First-principles data

Compound & Space group & Functional & Work function [eV] & experiment \\
\hline
PrFe4B4 (110) & P42/n & r²SCAN & 2.47 & - \\
La2AlGe2 (100) & C2/c & r²SCAN+rVV10 & 2.90 & - \\
fcc In (331) & - & r²SCAN & 3.96 & In (phase not stated): work function = 4.12 eV (polycrystal or average over low-index faces) \\
Ba2Pd5Sn3 (101) & Ibam & r²SCAN & 3.34 & - \\